compound, functional, distance to the closest Ag atom at the energetically most favorable site [Å], "vertical adatom height in the most favourable adsorption site, referenced to the clean surface's outermost atom [Å]", Bader charge at the lowest-energy site [e], absolute Hirshfeld spin moment of the adatom at its most stable site [Bohr magnetons], relative energy of the hcp site with respect to the fcc site [eV]
osmium adatom on silver (111), r2SCAN+rVV10, 2.66, 1.97, -0.03, 3.03, 0.024